At the TM level, a neutral Hg vacancy in Na2HgSe2 [I4/mmm] (25-atom cell) shows a total spin magnetic moment of the cell of 2 Bohr magnetons and a largest atomic spin magnetic moment of 0.360 Bohr magnetons. At the SevenNet-0+D3(BJ) (machine-learned potential) level, Zr4SeS3 [C2] shows a speed of sound (shear waves, polycrystal) of 2.837 km/s and an elastic-constant Debye temperature T<sub>D</sub> of 360.7 K. At the WC level, ordered SrNi<sub>2</sub>Ge<sub>0.5</sub>Si<sub>0.5</sub> (10-10) [P-3m1] (slab thickness = 7.0 Å) shows a density of states N(E) averaged over approximately E<sub>F</sub> ± 0.2 eV of 0.680 states/eV per atom. At the LDA level, a neutral Al-on-Y antisite in YPd2Al [P63/mmc] (32-atom cell) shows a density of states N(E) averaged over approximately E<sub>F</sub> ± 0.4 eV of 0.517 states/eV per atom. At the MS1 level, a Be<sub>i</sub><sup>0</sup> center in ordered BeSe<sub>0.5</sub>Te<sub>0.5</sub> [P-4m2] (supercell size: 32 atoms) shows a total spin magnetic moment of the cell of 0.001 Bohr magnetons and a largest atomic spin magnetic moment of 0.000 Bohr magnetons. According to MS-PBEl, YZrZn<sub>2</sub> [P4/mmm] (remark: doubtful: it includes the strain energy of another functional's geometry) has a heat of formation of -0.32 eV per atom. At the r2SCAN+rVV10 level, NiAs-type palladium monotelluride shows a density of states N(E) averaged over approximately E<sub>F</sub> ± 0.2 eV of 0.473 states/eV per atom and an average v<sub>F</sub> of 5.960 10⁵ m/s. According to AM05, a V<sub>Ga</sub><sup>0</sup> center (site 2 of 4) in Ga<sub>4</sub>Al<sub>2</sub>PAs<sub>5</sub> [Pm] (supercell size: 24 atoms) has a computed widest gap in the density of states around E<sub>F</sub> of 0.682 eV and a computed energy gap between occupied and unoccupied states of 0.000 eV. According to LDA, a Br<sub>S</sub> center (site 2 of 3) in wurtzite-stannite MgCu<sub>2</sub>SiS<sub>4</sub> (1 out of 16) has a total spin magnetic moment of the cell of 1 Bohr magnetons and a largest atomic spin magnetic moment of 0.222 Bohr magnetons. At the HSE06 level, a V<sub>Ga</sub><sup>0</sup> center (site 1 of 2) in ordered Ga<sub>0.75</sub>Al<sub>0.25</sub>Sb [C222<sub>1</sub>] (supercell size: 32 atoms) shows a computed widest gap in the density of states around E<sub>F</sub> of 0.641 eV and a computed energy gap between occupied and unoccupied states of 0.000 eV. At the HSE03 level, a thin (100)-oriented layer of YMn2GeSi (slab thickness of about 8 Å) shows a net spin moment of 1.42 μ_B/atom. At the PBEsol level, a neutral Ge-on-Sn antisite (site 3 of 5) in Si6GeSn5 [Cm] (36-atom cell, from the pure elements) shows a formation energy E<sub>f</sub> of -0.18 eV. According to rVV10, an ultrathin sheet of ordered HfS<sub>1.2</sub>Se<sub>0.8</sub> [C2/m] (1 ML) (remark: doubtful) has an average electron effective mass of 0.49 mₑ. According to PBEsol, Pt<sub>3</sub>RhNi<sub>2</sub>Al<sub>6</sub> [I4mm] has a cell volume per atom of 13.3 Å³ per atom. At the TM level, a Zr<sub>Th</sub> center in Th<sub>2</sub>Al<sub>2</sub>C<sub>3</sub> [Pnnm] (1 out of 8) shows a density of states N(E) averaged over approximately E<sub>F</sub> ± 0.4 eV of 0.164 states/eV per atom. According to GAM, Ba2UCoO6 [Fm-3m] (remark: doubtful) has a density of states N(E) averaged over approximately E<sub>F</sub> ± 0.4 eV of 0.583 states/eV per atom and a spin polarization near the Fermi level of -64.71 %. At the HSE12s level, a v<sub>Si</sub><sup>0</sup> center in Sr<sub>3</sub>VSi<sub>2</sub>O<sub>8</sub> [P-3m1] (supercell size: 42 atoms) shows a computed energy gap between occupied and unoccupied states of 0.221 eV, a total spin magnetic moment of the cell of 5 Bohr magnetons and a largest atomic spin magnetic moment of 1.336 Bohr magnetons. According to PBEsol, a neutral O interstitial in Hf5ZrN5 [C2/m] (44-atom cell, from the pure elements) has a formation energy E<sub>f</sub> of -4.32 eV. At the r2SCAN level, Nb<sub>3</sub>MoRu<sub>2</sub> (110) [P4/mmm] (slab thickness = 6.7 Å) (remark: doubtful) shows a density of states N(E) averaged over approximately E<sub>F</sub> ± 0.2 eV of 0.920 states/eV per atom. According to HSE06, a Cl<sub>I</sub> center in CsH<sub>2</sub>I [Pmmn] (1 out of 8) (remark: doubtful: it includes the strain energy of another functional's geometry) has a substitution energy E<sub>sub</sub> of -0.59 eV. According to r2SCAN+SOC, a neutral C vacancy (next to 6 Ta) in HfTa2VC3 [R3m] (28-atom cell) has a density of states N(E) averaged over approximately E<sub>F</sub> ± 0.4 eV of 0.482 states/eV per atom. According to PBEsol, Br substituting for O (4-fold site) in Zr3GeO8 [Fmm2] (1 in 16) has a computed widest gap in the density of states around E<sub>F</sub> of 2.860 eV and a computed energy gap between occupied and unoccupied states of 0.137 eV. At the r2SCAN level, Fe<sub>3</sub>Ni<sub>7</sub> (100) [C2/m] (slab thickness = 12.4 Å) shows a vacuum work function of 4.08 eV. At the MS-PBEl level, Ti<sub>6</sub>Ir<sub>7</sub>Al<sub>16</sub> [Fm-3m] shows a density of states N(E) averaged over approximately E<sub>F</sub> ± 0.4 eV of 0.537 states/eV per atom. According to PBEsol, NbRu<sub>5</sub>Si<sub>4</sub> [P4/mmm] has an elastic stiffness coefficient c<sub>44</sub> of 75.24 GPa, a Poisson's ratio ν<sub>H</sub> in the Hill approximation of 0.332, a polycrystalline longitudinal elastic wave velocity v<sub>l</sub> of 6.683 km/s, a speed of sound (shear waves, polycrystal) of 3.355 km/s and an elastic-constant Debye temperature T<sub>D</sub> of 477.3 K. At the PBEsol level, the (11-20) surface of YScCS [P63mc] (5.3 Å film) shows an EA of 3.20 eV. According to HISS, a neutral Hg-on-Cu antisite in CuHgF5 [P-1] (28-atom cell) has a total spin magnetic moment of the cell of 1 Bohr magnetons and a largest atomic spin magnetic moment of 1.336 Bohr magnetons. At the HSE06 level, Au<sub>4</sub>Cu (001) [I4/mmm] (slab thickness = 9.7 Å) shows a vacuum work function of 5.09 eV. At the PET-OMAD-S (machine-learned potential) level, an In<sub>V</sub><sup>0</sup> center (3-fold site) in V<sub>3</sub>InC<sub>2</sub> [P6<sub>3</sub>/mmc] (48-atom host supercell, chemical potentials taken from the elemental phases) shows a formation energy E<sub>f</sub> of 3.55 eV. At the r2SCAN+SOC level, Pb substituting for Sn in Sr2Rh3Sn [R-3m] (1 in 4) (remark: doubtful: it includes the strain energy of another functional's geometry) shows a substitution energy E<sub>sub</sub> of 0.75 eV. According to r2SCAN, a neutral Rh vacancy in RhPtAl2 [Cmmm] (32-atom cell) has a density of states N(E) averaged over approximately E<sub>F</sub> ± 0.4 eV of 0.307 states/eV per atom. According to PBEsol, a Co<sub>Zn</sub> center in TaNiCuZn [F-43m] (1 out of 8) has a density of states N(E) averaged over approximately E<sub>F</sub> ± 0.4 eV of 0.548 states/eV per atom, a spin polarization near the Fermi level of -3.09 %, a total spin magnetic moment of the cell of 1.066 Bohr magnetons and a largest atomic spin magnetic moment of 1.175 Bohr magnetons.